Simulation summary

With PBEsol, we obtain for cubic tungsten(IV) oxide (space group Fm3̄m, #225) a B0 of 328 GPa. With r2SCAN, we obtain for cubic RhPS (space group P2₁3, #198) a B0 of 173 GPa. With PET-MAD-S 1.6 (machine-learned potential), we obtain for rhombohedral Pt₅Zn₃ (space group R3̄m, #166) a B0 of 188 GPa. With PBEsol, we obtain for tetragonal Zr₃Pt₃Ge₂C (space group I4̄m2, #119) a B0 of 161 GPa.